First-principles data

Formula & Space group & System & Theory & Remark & Result \\
\hline
N,N'-dimethylacetamidine adsorbed on hydroxylated α-Al2O3(0001), with 15.3 bridging OH per nm² & - & adsorbed as the whole molecule, 0.73 per square nanometre & RPBE-D3//r2SCAN+rVV10 & not checked against measurements & adsorption energy (negative if bound) -0.91 eV \\
reaction Al(N(CH3)2)2(acac)* → Al(N(CH3)2)2* + acac* on Al-terminated RuAl(100) & - & acac: acetylacetonate & harmonic transition-state theory on r2SCAN+rVV10//rev-vdW-DF2 & the same calculation in rev-vdW-DF2 missed its lab check on barriers & log10 of the forward rate constant in s⁻¹ (200 °C) -7.8; log10 of the forward rate constant in s⁻¹ (300 °C) -4.3; log10 of the forward rate constant in s⁻¹ (400 °C) -1.8; log10 of the backward rate constant in s⁻¹ (300 °C, per site at unit coverages) 6.0; log10 of the reaction probability per collision from the gas (300 °C) 0.0 \\
gas-phase ion-pair formation e⁻ + GaMe(NMe2) → GaMe⁺ + NMe2⁻ + e⁻ & - & - & ωB97M-V//ωB97X-D3(BJ) & not checked against measurements & thermochemical threshold energy at 0 K 8.81 eV \\
thermal ALD of TiAl on Al-terminated γ-TiAl(110) from TiCl4, then Al(CH3CH(CH2)CH3)3 & - & doses: 10 Pa for 2 s then 100 Pa for 10 s, with 5 s purges & a mean-field microkinetic model on r2SCAN+rVV10//rev-vdW-DF2 (worse than guessing on published processes) & this model missed its lab check; saturation is unsure, as dense layers rebuild the surface; the slab's lower magnetic state isn't used; no growth of TiAl, with solid TiC favoured; that may be false, as this functional puts deposition too far uphill & net Al growth per cycle (100 °C) 0.00 atoms/nm²; net Ti growth per cycle (100 °C) 0.00 atoms/nm² \\
O-vacancy center (2 adjacent O exchanged for 2 N) near the interface in model 2 of the all-amorphous SiO$_2$-on-InGaZnO$_4$ heterostructure & - & within non-crystalline InGaZnO$_4$, 0.5 Å from interface no. 1 & DFT-r2SCAN & one site in one model; shallow levels aren't counted & stable charge with the Fermi level at the VBM of amorphous InGaZnO4 1 e; stable charge with the Fermi level at the CBM of amorphous InGaZnO4 0.00 e \\
amorphous 4:2:3 indium-gallium-zinc oxide & - & O atom (bonded to 2 In and 2 Zn; 3.89 Å from the defect) at interstitial H (charge -1; as H on metal; nearest metals In at 2.0 Å, In at 2.0 Å, In at 2.3 Å, Zn at 3.0 Å and Zn at 3.0 Å) & LAK on r2SCAN geometries & such values missed their lab check; a learned potential made the glass; usually not the lowest form at this charge; includes a lasting rearrangement of the glass & quadrupole coupling C_Q of ¹⁷O -1.66 MHz \\
ordered Hf$_{0.5}$Zr$_{0.5}$O$_2$ & Pc & Al–C defect pair (Al$_\text{Hf}$–C$_\text{O}$), polar o-phase, (001) planes stacked Hf/Zr/Hf/Zr, q = +3, O site with 2 × d(Hf–O) of 2.04–2.13 Å and 1 × d(Zr–O) of 2.17 Å & DFT-r2SCAN & such values missed their lab check, which had only other elements & initial-state Zr 3d binding-energy shift from the perfect crystal (one atom 3.5 Å from the defect's centre, the lower in value of 2 sorts there) 0.45 eV; initial-state Zr 3d binding-energy shift from the perfect crystal (one atom 3.5 Å from the defect's centre, the higher in value of 2 sorts there) 0.59 eV; initial-state Hf 4f binding-energy shift from the perfect crystal (one atom 3.6 Å from the defect's centre) 0.37 eV; initial-state Zr 3d binding-energy shift from the perfect crystal (mean over 2 atoms 3.7 Å from the defect's centre) 0.74 eV; initial-state Zr 3d binding-energy shift from the perfect crystal (one atom 6.0 Å from the defect's centre) 0.62 eV \\
D03 LaMg$_3$ & - & cell and coordinates from the r²SCAN meta-GGA & PBEsol + Boltzmann transport with a constant relaxation time & the same calculation in r2SCAN missed its lab check on Hall coefficients for a constant mean free path & ordinary weak-field Hall coefficient at 295 K (negative if electron-like) -3.08 ×10⁻¹⁰ m³/C \\
amorphous Si3N4 with 4.3 NH2 and 4.3 NH per nm² & - & reaction N-H* + Ru(EtCp)(dmpd) → N-Ru(EtCp)* + Hdmpd (Ru(EtCp)(dmpd) = (2,4-dimethylpentadienyl)(ethylcyclopentadienyl)ruthenium) at a full inhibitor layer of acetylacetone (enol) (bound by Hacac + NH2* → C5H7O2* + NH3; 3.4 per nm²), less one molecule per cell,, 1.16 nm² cell, gas at 10 Pa & transition-state theory on optB88-vdW//r2SCAN+rVV10 & not checked against measurements; a higher saddle may lie on the way; crowded by its periodic images; from a constrained structure, not a true saddle; its edge-sharing tetrahedra may be unusually reactive; one patch of a glass that a learned potential made; the constraint may raise the top; the slab has a lower form; with estimated vibrations & Arrhenius activation energy of the reaction from the adsorbed state (250 °C) 2.80 eV; log10 of the rate constant of the reaction from the adsorbed state in s⁻¹ (250 °C) -12.7 \\
amorphous Al$_2$O$_3$ film on amorphous InGaZn$_4$O$_7$ & - & Al atom (bonded to 4 O at 1.81 to 2.05 Å and 1 N at 1.90 Å; bonded to the added N; 2.1 Å into the amorphous Al2O3 from the interface) at an O vacancy with added NH (charge 0; at the interface) in a stack & HSE06 ΔSCF & atoms' shifts narrowly missed their lab check; one small model of the interface; includes a wider rearrangement of the stack; atoms move off their sites; the frozen core made Al's shifts 12% off in test molecules & core-level Al 2p binding-energy shift (relative to the mean line inside the amorphous Al2O3 without the defect) -0.42 eV \\
amorphous InGaZnO4 & - & Zn atom (bonded to 4 O; 3.81 Å from the defect) at interstitial H (charge -1; as H on metal; nearest metals Zn at 1.7 Å, Zn at 1.7 Å, Ga at 2.8 Å, Zn at 3.4 Å and Ga at 3.5 Å) & LAK on r2SCAN geometries & such values missed their lab check; a learned potential made the glass; usually not the lowest form at this charge; includes a lasting rearrangement of the glass & quadrupole coupling C_Q of ⁶⁷Zn -17.8 MHz \\
bare Si(111), with adatoms and rest atoms (2×2) & - & surface Si atom (bonded to 3 Si, and to Hf of the adsorbate; 1.1 Å below the adsorbate-free surface's top heavy atom) beside reacted HfCl4 (split into Cl3Hf (on Si) and Cl (on Si)), coverage = 0.65/nm2 & HSE06 ΔSCF on r2SCAN+rVV10 geometries & its lab check passed, but had no case like this; the real surface's full reconstruction is left out; other products may be lower & core-level Si 2p3/2 binding energy (from the vacuum level of the adsorbate-free surface, calibrated to one measured line) 103.90 eV; core-level Si 2p3/2 binding-energy shift (relative to the substrate's own line) -0.20 eV \\
the first transition state in the aqueous cleavage of the Si-Si bond of Si(AsH2)(SiH3)(OH)-SiH3 (a cluster model of silicon with arsenic) by HF2⁻ & - & 3 further explicit waters, etchant at 1 mol/L, associative path; at this point: Si-F forms & B3LYP-D4/C-PCM & - & Si-Si distance (bond to the leaving group) 2.340 Å; magnitude of the imaginary frequency 118 cm-1; Si-F distance (forming bond) 2.300 Å; angle between the forming bond and the bond to the leaving group 76 degrees \\
CH$_2$OH on Mo(110) with preadsorbed ethylbenzene (1.7 molecules/nm²) & - & 1.75 nm² cell, PhEt: ethylbenzene & optB88-vdW//rev-vdW-DF2 & the same calculation in rev-vdW-DF2 missed its lab check on clean surfaces; the search may have missed a lower arrangement of the layer & formation energy (against CH4(g), H2O(g) and H2(g)) 0.61 eV \\
chlorine substituted for molybdenum at the (103)[010] symmetrical tilt grain boundary in C11b-structured MoSi$_2$ & - & lowest-energy site, one solute atom per 0.99 nm² & DFT-r2SCAN & - & shortest Cl-Si distance from the solute 2.16 Å; Bader charge of the Cl solute -1.09 e; Voronoi volume of the Cl solute 14.4 Å³ \\
OH-terminated a-MoO$_3$ (4.1 OH/nm²) as a model for molybdenum native oxide & - & reaction O-H* + Ru(EtCp)(NC4H4) → O-Ru(NC4H4)* + EtCpH (Ru(EtCp)(NC4H4) = (ethylcyclopentadienyl)(pyrrolyl)ruthenium), 1.46 nm² supercell & HSE06-D3(BJ)//r2SCAN+rVV10 & r2SCAN+rVV10 missed its lab check on barriers; one patch of a glass that a learned potential made & activation barrier (from the adsorbed state) 1.42 eV; transition-state energy (relative to the separated reactants) 0.07 eV \\